## low-density non-crystalline InGaZnO4 (mass density 5.24 g/cm³), O atom (bonded to 2 Ga and 1 Zn; 3.12 Å from the defect) at an O vacancy holding two H (charge +2; as one H on metal and a hydroxyl; the missing O was bonded to 2 In and 1 Ga; nearest metals Ga at 1.8 Å, In at 2.3 Å, In at 2.4 Å, Ga at 3.2 Å and In at 3.4 Å)
r2SCAN meta-GGA results
remark: not checked against measurements; a learned potential made the glass; without the cell's charged background, about 0.2 eV higher per unit of positive charge; with the core hole its sign may differ
initial-state O 1s core-level shift (CLS) from the mean O binding energy in the defect-free film: 0.21 eV
initial-state ΔBE(O 1s) vs. the same atom without the defect: 0.63 eV

## amorphous indium gallium zinc oxide with an atomic ratio of In:Ga:Zn = 1:2:1, O atom (bonded to 2 In and 1 Ga; 3.18 Å from the defect) at an O vacancy (charge +2; the missing O was bonded to 3 In; nearest metals In at 2.3 Å, In at 2.5 Å, In at 2.7 Å, Ga at 3.3 Å and Ga at 3.9 Å)
r2SCAN meta-GGA results
remark: not checked against measurements; a learned potential made the glass; without the cell's charged background, about 0.2 eV higher per unit of positive charge; with the core hole its sign may differ
initial-state O 1s core-level shift (CLS) from the mean O binding energy in the defect-free film: 0.01 eV
initial-state ΔBE(O 1s) vs. the same atom without the defect: 0.31 eV

## amorphous In-Ga-Zn oxide (In:Ga:Zn = 3:1:2), O atom (neighbours In at 2.10 Å (which has 5 O), In at 2.18 Å (6 O), In at 2.25 Å (5 O), In at 2.32 Å (5 O); 1.45 Å from the defect) at an O vacancy holding one H (charge -1; as H on metal; the missing O was bonded to 3 In and 1 Zn; nearest metals Zn at 1.7 Å, In at 2.1 Å, In at 2.4 Å, In at 2.5 Å and In at 3.5 Å)
r2SCAN meta-GGA results
remark: not checked against measurements; a learned potential made the glass; it may ionize in a larger cell; metals trap two of the electrons, and in HSE06 such forms are almost never as stable as charge +1; without the cell's charged background, about 0.2 eV higher per unit of positive charge; with the core hole its sign may differ
initial-state O 1s core-level shift (CLS) from the mean O binding energy in the defect-free film: -0.14 eV
initial-state ΔBE(O 1s) vs. the same atom without the defect: -0.42 eV

## a-Ga2O3, O atom (of a hydroxyl; neighbours Ga at 1.84 Å (which has 4 O), Ga at 2.10 Å (5 O); H at 1.003 Å; 1.0 Å from the defect) at interstitial H (charge -1; as a hydroxyl; nearest metals Ga at 2.5 Å, Ga at 2.5 Å, Ga at 2.8 Å, Ga at 3.0 Å and Ga at 3.0 Å)
r2SCAN meta-GGA results
remark: not checked against measurements; a learned potential made the glass; metals trap two of the electrons, and in HSE06 such forms are almost never as stable as charge +1; includes a lasting rearrangement of the glass; without the cell's charged background, about 0.2 eV higher per unit of positive charge; with the core hole its sign may differ
initial-state O 1s core-level shift (CLS) from the mean O binding energy in the defect-free film: 0.06 eV
initial-state ΔBE(O 1s) vs. the same atom without the defect: -0.05 eV

## amorphous indium gallium zinc oxide with an atomic ratio of In:Ga:Zn = 2:1:2, O atom (of a hydroxyl; neighbours Ga at 1.96 Å (which has 5 O), In at 2.25 Å (6 O), In at 2.43 Å (5 O); H at 0.991 Å; 0.99 Å from the defect) at interstitial H (charge -1; as a hydroxyl; nearest metals Ga at 2.3 Å, In at 2.4 Å, In at 2.6 Å, Zn at 2.7 Å and In at 2.9 Å)
r2SCAN meta-GGA results
remark: not checked against measurements; a learned potential made the glass; metals trap two of the electrons, and in HSE06 such forms are almost never as stable as charge +1; without the cell's charged background, about 0.2 eV higher per unit of positive charge; with the core hole its sign may differ
initial-state O 1s core-level shift (CLS) from the mean O binding energy in the defect-free film: 0.62 eV
initial-state ΔBE(O 1s) vs. the same atom without the defect: 1.07 eV

## amorphous indium gallium zinc oxide with an atomic ratio of In:Ga:Zn = 1:3:2, O atom (bonded to 1 In, 1 Ga and 2 Zn; 2.46 Å from the defect) at an O vacancy holding one H (charge +1; as H on metal; the missing O was bonded to 3 Ga and 1 Zn; nearest metals Ga at 1.8 Å, Ga at 2.2 Å, Ga at 2.3 Å, Zn at 2.3 Å and Ga at 2.9 Å)
r2SCAN meta-GGA results
remark: not checked against measurements; a learned potential made the glass; without the cell's charged background, about 0.2 eV higher per unit of positive charge; with the core hole its sign may differ
initial-state O 1s core-level shift (CLS) from the mean O binding energy in the defect-free film: 0.24 eV
initial-state ΔBE(O 1s) vs. the same atom without the defect: 0.27 eV

## amorphous In-Ga oxide (In:Ga = 1:1), O atom (bonded to 1 In and 2 Ga; 2.72 Å from the defect) at an O vacancy holding one H (charge +1; as H on metal; the missing O was bonded to 1 In and 2 Ga; nearest metals Ga at 1.8 Å, Ga at 2.2 Å, In at 2.5 Å, Ga at 2.8 Å and In at 3.6 Å)
r2SCAN meta-GGA results
remark: not checked against measurements; a learned potential made the glass; without the cell's charged background, about 0.2 eV higher per unit of positive charge; with the core hole its sign may differ
initial-state O 1s core-level shift (CLS) from the mean O binding energy in the defect-free film: -0.40 eV
initial-state ΔBE(O 1s) vs. the same atom without the defect: 0.05 eV

## amorphous indium gallium zinc oxide with an atomic ratio of In:Ga:Zn = 3:2:1, O atom (bonded to 3 In; 3.30 Å from the defect) at interstitial H (charge +1; as a hydroxyl; nearest metals Ga at 2.4 Å, Ga at 2.7 Å, In at 2.8 Å, Ga at 3.1 Å and Ga at 3.4 Å)
r2SCAN meta-GGA results
remark: not checked against measurements; a learned potential made the glass; without the cell's charged background, about 0.2 eV higher per unit of positive charge; with the core hole its sign may differ
initial-state O 1s core-level shift (CLS) from the mean O binding energy in the defect-free film: -0.09 eV
initial-state ΔBE(O 1s) vs. the same atom without the defect: 0.05 eV

## amorphous In-Ga oxide (In:Ga = 3:1), O atom (bonded to 4 In; 2.87 Å from the defect) at an O vacancy holding one H (charge +1; as H on metal; the missing O was bonded to 4 In; nearest metals In at 2.1 Å, In at 2.2 Å, In at 2.3 Å, In at 3.0 Å and Ga at 3.3 Å)
r2SCAN meta-GGA results
remark: not checked against measurements; a learned potential made the glass; without the cell's charged background, about 0.2 eV higher per unit of positive charge; with the core hole its sign may differ
initial-state O 1s core-level shift (CLS) from the mean O binding energy in the defect-free film: 0.22 eV
initial-state ΔBE(O 1s) vs. the same atom without the defect: 0.03 eV

## amorphous indium gallium zinc oxide with an atomic ratio of In:Ga:Zn = 5:1:6, O atom (bonded to 1 In and 3 Zn; 3.63 Å from the defect) at an O vacancy (charge +2; the missing O was bonded to 2 In and 2 Zn; nearest metals In at 2.5 Å, Zn at 2.6 Å, Zn at 2.6 Å, Zn at 2.6 Å and In at 2.7 Å)
r2SCAN meta-GGA results
remark: not checked against measurements; a learned potential made the glass; without the cell's charged background, about 0.2 eV higher per unit of positive charge; with the core hole its sign may differ
initial-state O 1s core-level shift (CLS) from the mean O binding energy in the defect-free film: 0.51 eV
initial-state ΔBE(O 1s) vs. the same atom without the defect: 0.22 eV

## amorphous indium gallium zinc oxide with an atomic ratio of In:Ga:Zn = 2:1:3, O atom (bonded to 2 In and 1 Ga; 3.75 Å from the defect) at interstitial H (charge -1; as H on metal; nearest metals In at 1.7 Å, Ga at 2.6 Å, Zn at 2.7 Å, Ga at 2.8 Å and Zn at 3.1 Å)
r2SCAN meta-GGA results
remark: not checked against measurements; a learned potential made the glass; usually not the lowest form at this charge; includes a lasting rearrangement of the glass; without the cell's charged background, about 0.2 eV higher per unit of positive charge; with the core hole its sign may differ
initial-state O 1s core-level shift (CLS) from the mean O binding energy in the defect-free film: -0.22 eV
initial-state ΔBE(O 1s) vs. the same atom without the defect: 0.15 eV

## amorphous In-Zn oxide (In:Zn = 2:1), O atom (bonded to 2 In and 2 Zn; to 2 In and 1 Zn without the defect; 2.96 Å from the defect) at an O vacancy (charge +2; the missing O was bonded to 1 In and 3 Zn; nearest metals Zn at 2.0 Å, Zn at 2.0 Å, Zn at 2.3 Å, In at 2.7 Å and In at 3.3 Å)
r2SCAN meta-GGA results
remark: not checked against measurements; a learned potential made the glass; without the cell's charged background, about 0.2 eV higher per unit of positive charge; with the core hole its sign may differ
initial-state O 1s core-level shift (CLS) from the mean O binding energy in the defect-free film: 0.01 eV
initial-state ΔBE(O 1s) vs. the same atom without the defect: 0.37 eV

## amorphous indium gallium zinc oxide with an atomic ratio of In:Ga:Zn = 1:3:6, O atom (neighbours Zn at 1.88 Å (which has 5 O), Ga at 1.89 Å (4 O), Zn at 1.92 Å (4 O); 2.42 Å from the defect) at interstitial H (charge -1; as H on metal; nearest metals Ga at 1.6 Å, Zn at 1.9 Å, Ga at 2.5 Å, Zn at 3.2 Å and Zn at 3.5 Å)
r2SCAN meta-GGA results
remark: not checked against measurements; a learned potential made the glass; usually not the lowest form at this charge; without the cell's charged background, about 0.2 eV higher per unit of positive charge; with the core hole its sign may differ
initial-state O 1s core-level shift (CLS) from the mean O binding energy in the defect-free film: -0.80 eV
initial-state ΔBE(O 1s) vs. the same atom without the defect: -1.14 eV

## amorphous indium gallium zinc oxide with an atomic ratio of In:Ga:Zn = 4:2:3, O atom (bonded to 2 In and 1 Ga; 3.23 Å from the defect) at an O vacancy holding one H (charge +1; as H on metal; the missing O was bonded to 2 In and 1 Ga; nearest metals Ga at 1.7 Å, In at 2.2 Å, In at 2.3 Å, Zn at 2.7 Å and Zn at 3.5 Å)
r2SCAN meta-GGA results
remark: not checked against measurements; a learned potential made the glass; without the cell's charged background, about 0.2 eV higher per unit of positive charge; with the core hole its sign may differ
initial-state O 1s core-level shift (CLS) from the mean O binding energy in the defect-free film: -0.06 eV
initial-state ΔBE(O 1s) vs. the same atom without the defect: 0.29 eV

## amorphous indium gallium zinc oxide with an atomic ratio of In:Ga:Zn = 10:1:1, O atom (bonded to 3 In and 1 Zn; 2.82 Å from the defect) at an O vacancy (charge 0; the missing O was bonded to 2 In and 1 Zn; nearest metals In at 1.7 Å, In at 1.9 Å, Zn at 2.1 Å, In at 3.4 Å and In at 3.5 Å)
r2SCAN meta-GGA results
remark: not checked against measurements; a learned potential made the glass; it may ionize in a larger cell; with the core hole its sign may differ
initial-state O 1s core-level shift (CLS) from the mean O binding energy in the defect-free film: -0.13 eV
initial-state ΔBE(O 1s) vs. the same atom without the defect: 0.30 eV

## amorphous Ga-Zn oxide (Ga:Zn = 1:1), O atom (bonded to 2 Ga and 1 Zn; 2.57 Å from the defect) at an O vacancy (charge 0; the missing O was bonded to 2 Ga and 2 Zn; nearest metals Zn at 1.7 Å, Ga at 1.8 Å, Ga at 1.8 Å, Zn at 2.6 Å and Zn at 3.1 Å)
r2SCAN meta-GGA results
remark: not checked against measurements; a learned potential made the glass; with the core hole its sign may differ
initial-state O 1s core-level shift (CLS) from the mean O binding energy in the defect-free film: -0.02 eV
initial-state ΔBE(O 1s) vs. the same atom without the defect: 0.04 eV